Calculated properties

the GdSb (100) (Fm-3m)/Ti (0001) (P63/mmc) interface, fit 2 was studied in r2SCAN+rVV10, where its work of separation equals 2.39 J/m2, its shortest interatomic distance across the interface equals 2.74 Å and its work function difference (GdSb minus Ti) equals -0.591 eV.